According to GGA-PBE, MgZn3O4 in P1 (Cm order with 42% unlike pairs) has a D_calc of 4.784 g/cm3 and an average nearest-neighbor distance of 1.994 Å.